We ran harmonic transition-state theory on RPBE//rev-vdW-DF2 on the reaction Si3H8* → SiH3SiH2* + SiH3* on Ni-terminated δ-Ni2Si(100) (axes b < a < c) precovered with 2.9 CH2CHCH2 per nm² (simulation cell of 1.05 nm² in the surface plane) (remark: the layer rearranges into a higher form than its reference, and a lower one may exist; an adsorbate has partly split) and found that its log10 of the reverse rate constant in s⁻¹ at 300 °C, per site at unit coverages is 0.7.
When an N atom (in a molecule with no bond to the surface; bonded to 2 H and N; accepting an H bond from O) of intact adsorbed MeNHNH2 on α-cristobalite SiO2(101) with 4.9 single silanols per nm² (coverage 0.61 per nm²) is calculated with HSE06 ΔSCF on r2SCAN+rVV10 geometries (remark: its lab check passed, but had no case like this), the N 1s BE (vs. E$_{vac}$ of the adsorbate-free surface, one-point calibration to experiment) is 406.49 eV.
When SiHF$_{2}$ adsorbate on Mo$_{5}$Si$_{3}$(110), Si-terminated is calculated with RPBE//rev-vdW-DF2 (remark: the same calculation in rev-vdW-DF2 missed its lab check), the ΔE$_{form}$ with HF, SiH$_{4}$ and H$_{2}$ gases as the energy reference is -3.04 eV.
We ran PBEsol on a defect pair of Re on a lattice site and a lattice vacancy (ReAu–VAu) in fcc gold (in the lowest-energy configuration along its migration path) (remark: this method missed its lab check) and found that its lowest principal elastic dipole moment (positive sign: defect expands the lattice) is -10.3 eV, its P$_{2}$, elastic dipole tensor eigenvalue with P$_{1}$ ≤ P$_{2}$ ≤ P$_{3}$ (positive for expansion) is -9.9 eV and its largest principal value of the elastic dipole tensor (positive for lattice expansion) is -9.9 eV.
We ran r2SCAN ΔSCF on r2SCAN+rVV10 geometries on a C atom (in C9H17N2Zr; bonded to 3 H and N; C-N 1.45 Å; one of 2 alike) of the adsorbed product of the step O-H* + ZrCp(NMe2)3 → O-Zr(C5H5)(NMe2)2* + HNMe2 on hydroxylated monoclinic ZrO2(001), with 7.5 bridging OH per nm² (coverage 0.93 per nm²) (remark: not checked against measurements; the product may have lower forms) and found that its C 1s core-level shift relative to C bonded to 3 H and N in gas-phase ZrCp(NMe2)3 is -1.03 eV, its initial-state part of the C 1s shift (relative to C bonded to 3 H and N in gaseous ZrCp(NMe2)3) is 0.22 eV and its final-state (screening) part of the C 1s shift relative to C bonded to 3 H and N in gaseous ZrCp(NMe2)3 is -1.25 eV.
When an O atom (bonded to 2 Ga and 1 Zn; 3.53 Å from the defect) at an O vacancy (charge 0; the missing O was bonded to 1 In, 2 Ga and 1 Zn; nearest metals In at 1.6 Å, Ga at 2.0 Å, Zn at 2.1 Å, Ga at 2.2 Å and Zn at 3.6 Å) in amorphous mixed oxide of indium, gallium and zinc in the atomic proportions 1:3:2 is calculated with r2SCAN (remark: not checked against measurements; a learned potential made the glass; with the core hole its sign may differ), the initial-state oxygen 1s core-electron binding energy minus its mean value in the film without defects is 0.07 eV and the initial-state chemical shift of the O 1s XPS binding energy from the same atom's defect-free value is 0.02 eV.
We ran HSE06-D3(BJ)//r2SCAN+rVV10 on the etch step (*Cl)2(*O)TiCl2 → the surface without it + TiCl4(g) (TiCl4 leaving; once the site has reacted with 4 HCl) on bare anatase TiO2(001) (1.28 nm² cell) (remark: not checked against measurements; other bonds change too; the surface is metastable, as it has a lower form) and found that its E$_{rxn}$ to the isolated products is 2.31 eV and its E$_{des}$ of the gaseous product is 1.21 eV.
We ran r2SCAN on a defect pair of a Cl substitutional on C and a N substitutional on C (ClC–NC) in 4H-carborundum (most favourable atomic arrangement for each defect charge) (remark: not checked against measurements) and found that its ε(1+/0) − E$_{v}$ is 2.12 eV, its pressure derivative of the (+1/0) level position above the valence-band maximum is 6 meV/GPa and its linear pressure coefficient of E$_{CBM}$ − ε(+1/0) is -4 meV/GPa.
We ran LAK on r2SCAN geometries on an In atom (bonded to 5 O; 3.92 Å from the defect) at an O vacancy holding one H (charge +1; as H on metal; the missing O was bonded to 1 In and 2 Ga; nearest metals Ga at 1.7 Å, Ga at 2.2 Å, In at 2.3 Å, In at 3.0 Å and Zn at 3.4 Å) in amorphous mixed oxide of indium, gallium and zinc in the atomic proportions 2:1:1 (remark: such values missed their lab check, which had only other elements; a learned potential made the glass) and found that its indium-115 quadrupolar coupling C_Q is -81 MHz.
We ran HSE06 on r2SCAN geometries on an In atom (neighbours O at 2.08, 2.12, 2.13, 2.15 and 2.17 Å; nearest metal Zn at 3.02 Å; 4.37 Å from the defect) at an O vacancy with one H 2.4 Å away (charge 0; as H on metal; the missing O was bonded to 2 In and 2 Zn; the metals nearest to the vacant site are In at 1.8 Å, In at 2.0 Å, In at 2.5 Å, Zn at 2.5 Å and Zn at 2.8 Å) in amorphous mixed oxide of indium, gallium and zinc in the atomic proportions 5:1:6 (remark: a learned potential made the glass; it may ionize in a larger cell; this form is never the stable one in HSE06) and found that its s-projected atomic spin population (PAW sphere) is 0.002 electrons, its p component of the local spin magnetization in the PAW sphere is 0.002 electrons and its net spin of d character in the atom's projector augmented-wave sphere is 0.001 electrons.
When the splitting of adsorbed H$_{2}$ into 2 adsorbed hydrogen atoms on the iridium (111) surface carrying 7.8 NH species per square nanometer (simulation cell of 1.03 nm² in the surface plane) is calculated with r2SCAN+rVV10//rev-vdW-DF2 (remark: the same calculation in rev-vdW-DF2 missed its lab check on clean surfaces' barriers; the layer has a lower arrangement that the search missed; the barrier may be too high, as the path starts above the reactants' lowest state; counts from the reactant's rearranged layer; the top may be too high, as its layer is in a higher form than the reactant's; the saddle is mainly another motion than the bond's breaking; the clean surface's value is doubtful), the transition-state energy relative to that on the clean surface, both referenced to the gas phase is 0.55 eV.
We ran r2SCAN+rVV10 on the reaction Sn-O + H2 → Sn-H + H-O of one molecule with one Sn-O bond in SnO$_{2}$ in non-crystalline form (scission of a representative 2.03 Å bond, with 6 O around the attacked tin and 3 Sn around the leaving oxygen, whose other bonds lie 107° and 127° from it) (remark: this method missed its lab check on reaction energies; a learned potential made the glass; other bonds change too; the search is unsure in glasses with a metal; reducing the cations instead may be far more favourable; the attacked bond doesn't fully break) and found that its free energy change of the reaction at 25 °C with every gaseous species at 1 bar is 1.60 eV, its free energy change of the reaction at 400 °C with every gaseous species at 1 bar is 2.09 eV and its free energy change of the reaction at 900 °C with every gaseous species at 1 bar is 2.74 eV.
We ran LAK on r2SCAN geometries on an H atom (neighbours Zn at 1.62 Å (which has 3 O), Zn at 1.67 Å (3 O); nearest O at 2.63 and 2.64 Å) at an O vacancy holding one H (charge -1; as H on metal; the missing O was bonded to 1 Ga and 3 Zn; nearest metals Zn at 1.7 Å, Ga at 1.8 Å, Zn at 2.1 Å, Zn at 2.1 Å and Ga at 3.4 Å) in amorphous mixed oxide of indium, gallium and zinc in the atomic proportions 1:3:6 (remark: such values missed their lab check, which had only other elements; a learned potential made the glass; it may ionize in a larger cell; metals trap two of the electrons, and in HSE06 such forms are almost never as stable as charge +1) and found that its ²H C_Q is 0.066 MHz and its asymmetry parameter η of the electric field gradient tensor is 0.59.
We ran HSE06 (relaxed in HSE06) on O_i in a-In-Ga-O (In:Ga = 3:1) (at a site where it rests at charge 0 as a peroxide ion, with O bonded to In at 2.16 Å, In at 2.25 Å, In at 2.45 Å, and O bonded to Ga at 2.01 Å, In at 2.10 Å) (remark: a learned potential made the glass; not checked against measurements, and a related check on crystals missed; one site in one model; a lower form of another sort isn't counted) and found that its E$_{c}$ − ε(1-/2-) is 1.49 eV and its ε(1-/2-) − E$_{v}$ is 0.87 eV.
We ran r2SCAN on a Ga atom (bonded to 5 O; 2.58 Å from the defect) at interstitial H (charge -1; as a hydroxyl; nearest metals Ga at 2.4 Å, Zn at 2.5 Å, Zn at 2.5 Å, Ga at 2.6 Å and Ga at 2.7 Å) in a-Ga-Zn-O (cation ratio Ga:Zn = 5:1) (remark: such values missed their lab check; a learned potential made the glass; metals trap two of the electrons; includes a lasting rearrangement of the glass) and found that its quadrupole interaction constant C_Q of the ⁷¹Ga nucleus is -11.2 MHz and its asymmetry parameter η of the electric field gradient tensor is 0.78.
We ran HSE06 on r2SCAN+rVV10 geometries on polar orthorhombic (Pca21) ZrO2 with La on 6.25% of the cation sites and compensating vacancies on 1.56% of the O sites ((001) film at -1% biaxial strain, one quasi-random Zr30La2O63 cell, lowest unconstrained path found for polarization reversal in 32 formula units) and found that its theoretical electronic band gap (at the transition state) is 5.05 eV.